First-principles data

Within scalar-relativistic r²SCAN, a two-atom system of uncharged Li and Re in free space (spin-polarized (unrestricted), lowest state found) is found to have an expectation value of S² (0.9 Å apart) of 1.00, an expectation value of S² (1 Å apart) of 1.00, an expectation value of S² (1.1 Å apart) of 2.04, an expectation value of S² (1.2 Å apart) of 2.07, an expectation value of S² (1.3 Å apart) of 2.16 and an expectation value of S² (1.4 Å apart) of 2.35. a two-atom system of uncharged W and Tl in free space (spin-polarized (unrestricted), lowest state found) was studied in scalar-relativistic r²SCAN, where its expectation value of S² (1.6 Å apart) equals 3.98, its expectation value of S² (1.8 Å apart) equals 3.96, its expectation value of S² (2 Å apart) equals 8.91, its expectation value of S² (2.2 Å apart) equals 9.01, its expectation value of S² (2.4 Å apart) equals 8.79 and its expectation value of S² (2.6 Å apart) equals 8.78. an isolated pair of neutral P and Ir atoms (lowest electronic state found, spin-unrestricted) was studied in scalar-relativistic r²SCAN, where its expectation value of S² (0.25 Å apart) equals 2.01, its expectation value of S² (0.3 Å apart) equals 2.01, its expectation value of S² (0.35 Å apart) equals 2.01, its expectation value of S² (0.4 Å apart) equals 2.01, its expectation value of S² (0.45 Å apart) equals 2.01 and its expectation value of S² (0.5 Å apart) equals 2.01. Within scalar-relativistic r²SCAN, an isolated pair of neutral S and Te atoms (lowest electronic state found, spin-unrestricted) is found to have an expectation value of S² (2.2 Å apart) of 2.01. Within scalar-relativistic r²SCAN, an isolated pair of neutral Br and Kr atoms (lowest electronic state found, spin-unrestricted) is found to have an expectation value of S² (0.3 Å apart) of 0.75, an expectation value of S² (0.35 Å apart) of 0.75, an expectation value of S² (0.4 Å apart) of 3.76, an expectation value of S² (0.45 Å apart) of 0.75, an expectation value of S² (0.5 Å apart) of 0.75 and an expectation value of S² (0.6 Å apart) of 3.76. an isolated pair of neutral P and Bi atoms (lowest electronic state found, spin-unrestricted) was studied in scalar-relativistic r²SCAN, where its expectation value of S² (2.2 Å apart) equals 0.00. a two-atom system of uncharged Sc and Te in free space (spin-polarized (unrestricted), lowest state found) was studied in scalar-relativistic r²SCAN, where its expectation value of S² (1.2 Å apart) equals 3.76, its expectation value of S² (1.3 Å apart) equals 3.76, its expectation value of S² (1.4 Å apart) equals 0.98, its expectation value of S² (1.5 Å apart) equals 3.76, its expectation value of S² (1.6 Å apart) equals 0.75 and its expectation value of S² (1.8 Å apart) equals 0.76. Within scalar-relativistic r²SCAN, a two-atom system of uncharged Zn and La in free space (spin-polarized (unrestricted), lowest state found) is found to have an expectation value of S² (2.2 Å apart) of 3.76, an expectation value of S² (2.4 Å apart) of 3.76 and an expectation value of S² (2.6 Å apart) of 3.76. Within scalar-relativistic r²SCAN, a two-atom system of uncharged K and Ba in free space (spin-polarized (unrestricted), lowest state found) is found to have an expectation value of S² (0.25 Å apart) of 0.78, an expectation value of S² (0.3 Å apart) of 1.76, an expectation value of S² (0.35 Å apart) of 1.76, an expectation value of S² (0.4 Å apart) of 0.76, an expectation value of S² (0.45 Å apart) of 0.76 and an expectation value of S² (0.5 Å apart) of 0.76. a two-atom system of uncharged B and Al in free space (spin-polarized (unrestricted), lowest state found) was studied in scalar-relativistic r²SCAN, where its expectation value of S² (0.3 Å apart) equals 2.02, its expectation value of S² (0.35 Å apart) equals 2.02, its expectation value of S² (0.4 Å apart) equals 2.01, its expectation value of S² (0.45 Å apart) equals 2.01, its expectation value of S² (0.5 Å apart) equals 2.01 and its expectation value of S² (0.6 Å apart) equals 2.01. a two-atom system of uncharged Ca and Mo in free space (spin-polarized (unrestricted), lowest state found) was studied in scalar-relativistic r²SCAN, where its expectation value of S² (0.25 Å apart) equals 2.37, its expectation value of S² (0.3 Å apart) equals 6.01, its expectation value of S² (0.35 Å apart) equals 6.01, its expectation value of S² (0.4 Å apart) equals 2.02, its expectation value of S² (0.45 Å apart) equals 0.00 and its expectation value of S² (0.5 Å apart) equals 0.00. Within scalar-relativistic r²SCAN, an isolated pair of neutral V and La atoms (lowest electronic state found, spin-unrestricted) is found to have an expectation value of S² (2.2 Å apart) of 2.44. an isolated pair of neutral Ni and Pb atoms (lowest electronic state found, spin-unrestricted) was studied in scalar-relativistic r²SCAN, where its expectation value of S² (0.8 Å apart) equals 2.01, its expectation value of S² (0.9 Å apart) equals 2.01, its expectation value of S² (1 Å apart) equals 2.01, its expectation value of S² (1.1 Å apart) equals 2.02, its expectation value of S² (1.2 Å apart) equals 2.06 and its expectation value of S² (1.3 Å apart) equals 2.08. Within scalar-relativistic r²SCAN, a two-atom system of uncharged Li and Fe in free space (spin-polarized (unrestricted), lowest state found) is found to have an expectation value of S² (0.3 Å apart) of 0.75, an expectation value of S² (0.35 Å apart) of 0.75, an expectation value of S² (0.4 Å apart) of 0.75, an expectation value of S² (0.45 Å apart) of 0.75, an expectation value of S² (0.5 Å apart) of 0.75 and an expectation value of S² (0.6 Å apart) of 0.75. Within scalar-relativistic r²SCAN, a two-atom system of uncharged K and Zn in free space (spin-polarized (unrestricted), lowest state found) is found to have an expectation value of S² (3 Å apart) of 0.76 and an expectation value of S² (3.25 Å apart) of 0.76. a two-atom system of uncharged Mg and Te in free space (spin-polarized (unrestricted), lowest state found) was studied in scalar-relativistic r²SCAN, where its expectation value of S² (1.2 Å apart) equals 0.00, its expectation value of S² (1.3 Å apart) equals 0.00, its expectation value of S² (1.4 Å apart) equals 0.00, its expectation value of S² (1.5 Å apart) equals 0.00, its expectation value of S² (1.6 Å apart) equals 0.00 and its expectation value of S² (1.8 Å apart) equals 0.00. Within scalar-relativistic r²SCAN, an isolated pair of neutral B and Tl atoms (lowest electronic state found, spin-unrestricted) is found to have an expectation value of S² (0.2 Å apart) of 0.00, an expectation value of S² (0.25 Å apart) of 0.00, an expectation value of S² (0.3 Å apart) of 0.00, an expectation value of S² (0.35 Å apart) of 0.00, an expectation value of S² (0.4 Å apart) of 0.00 and an expectation value of S² (0.45 Å apart) of 0.00. Within scalar-relativistic r²SCAN, a two-atom system of uncharged Sc and Tc in free space (spin-polarized (unrestricted), lowest state found) is found to have an expectation value of S² (0.25 Å apart) of 2.04, an expectation value of S² (0.3 Å apart) of 2.05, an expectation value of S² (0.35 Å apart) of 6.01, an expectation value of S² (0.4 Å apart) of 6.01, an expectation value of S² (0.45 Å apart) of 0.00 and an expectation value of S² (0.5 Å apart) of 0.00. Within scalar-relativistic r²SCAN, a two-atom system of uncharged Tc and Hg in free space (spin-polarized (unrestricted), lowest state found) is found to have an expectation value of S² (2.6 Å apart) of 8.80. Within scalar-relativistic r²SCAN, an isolated pair of neutral O and Ne atoms (lowest electronic state found, spin-unrestricted) is found to have an expectation value of S² (2.2 Å apart) of 2.01, an expectation value of S² (2.4 Å apart) of 2.01 and an expectation value of S² (2.6 Å apart) of 2.01. Within scalar-relativistic r²SCAN, a two-atom system of uncharged Si and Pd in free space (spin-polarized (unrestricted), lowest state found) is found to have an expectation value of S² (1.8 Å apart) of 0.00 and an expectation value of S² (2 Å apart) of 0.00. Within scalar-relativistic r²SCAN, a two-atom system of uncharged Si and Lu in free space (spin-polarized (unrestricted), lowest state found) is found to have an expectation value of S² (1.2 Å apart) of 0.76, an expectation value of S² (1.3 Å apart) of 0.76, an expectation value of S² (1.4 Å apart) of 0.76, an expectation value of S² (1.5 Å apart) of 0.76, an expectation value of S² (1.6 Å apart) of 0.76 and an expectation value of S² (1.8 Å apart) of 0.77. Within scalar-relativistic r²SCAN, a two-atom system of uncharged Cu and In in free space (spin-polarized (unrestricted), lowest state found) is found to have an expectation value of S² (2.2 Å apart) of 0.00. a two-atom system of uncharged Fe and Hg in free space (spin-polarized (unrestricted), lowest state found) was studied in scalar-relativistic r²SCAN, where its expectation value of S² (0.35 Å apart) equals 0.00, its expectation value of S² (0.4 Å apart) equals 0.00, its expectation value of S² (0.45 Å apart) equals 0.00, its expectation value of S² (0.5 Å apart) equals 0.34, its expectation value of S² (0.6 Å apart) equals 0.00 and its expectation value of S² (0.7 Å apart) equals 0.00. a two-atom system of uncharged Mo and Pb in free space (spin-polarized (unrestricted), lowest state found) was studied in scalar-relativistic r²SCAN, where its expectation value of S² (0.9 Å apart) equals 0.00, its expectation value of S² (1 Å apart) equals 0.00, its expectation value of S² (1.1 Å apart) equals 0.00, its expectation value of S² (1.2 Å apart) equals 0.00, its expectation value of S² (1.3 Å apart) equals 0.00 and its expectation value of S² (1.4 Å apart) equals 2.03. Within scalar-relativistic r²SCAN, a two-atom system of uncharged He and Ba in free space (spin-polarized (unrestricted), lowest state found) is found to have an expectation value of S² (0.8 Å apart) of 2.01, an expectation value of S² (0.9 Å apart) of 2.01, an expectation value of S² (1 Å apart) of 2.01, an expectation value of S² (1.1 Å apart) of 2.00, an expectation value of S² (1.2 Å apart) of 0.00 and an expectation value of S² (1.3 Å apart) of 0.00. Within scalar-relativistic r²SCAN, a two-atom system of uncharged Al and Tl in free space (spin-polarized (unrestricted), lowest state found) is found to have an expectation value of S² (2 Å apart) of 2.04, an expectation value of S² (2.2 Å apart) of 2.03 and an expectation value of S² (2.4 Å apart) of 2.02. Within scalar-relativistic r²SCAN, a two-atom system of uncharged Na and Si in free space (spin-polarized (unrestricted), lowest state found) is found to have an expectation value of S² (0.8 Å apart) of 3.75, an expectation value of S² (0.9 Å apart) of 3.75, an expectation value of S² (1 Å apart) of 3.75, an expectation value of S² (1.1 Å apart) of 3.75, an expectation value of S² (1.2 Å apart) of 3.75 and an expectation value of S² (1.3 Å apart) of 3.75. Within scalar-relativistic r²SCAN, a two-atom system of uncharged Kr and Tl in free space (spin-polarized (unrestricted), lowest state found) is found to have an expectation value of S² (2.4 Å apart) of 0.75, an expectation value of S² (2.6 Å apart) of 0.75, an expectation value of S² (2.8 Å apart) of 0.75, an expectation value of S² (3 Å apart) of 0.75, an expectation value of S² (3.25 Å apart) of 0.75 and an expectation value of S² (3.5 Å apart) of 0.75. Within scalar-relativistic r²SCAN, a two-atom system of uncharged Ga and Kr in free space (spin-polarized (unrestricted), lowest state found) is found to have an expectation value of S² (0.25 Å apart) of 0.75, an expectation value of S² (0.3 Å apart) of 0.75, an expectation value of S² (0.35 Å apart) of 0.75, an expectation value of S² (0.4 Å apart) of 0.75, an expectation value of S² (0.45 Å apart) of 0.75 and an expectation value of S² (0.5 Å apart) of 0.75. Within scalar-relativistic r²SCAN, a two-atom system of uncharged Zn and W in free space (spin-polarized (unrestricted), lowest state found) is found to have an expectation value of S² (0.35 Å apart) of 0.00, an expectation value of S² (0.4 Å apart) of 0.00, an expectation value of S² (0.45 Å apart) of 0.00, an expectation value of S² (0.5 Å apart) of 0.00, an expectation value of S² (0.6 Å apart) of 2.05 and an expectation value of S² (0.7 Å apart) of 2.02. Within scalar-relativistic r²SCAN, a two-atom system of uncharged H and Pd in free space (spin-polarized (unrestricted), lowest state found) is found to have an expectation value of S² (1.2 Å apart) of 0.75 and an expectation value of S² (1.3 Å apart) of 0.75.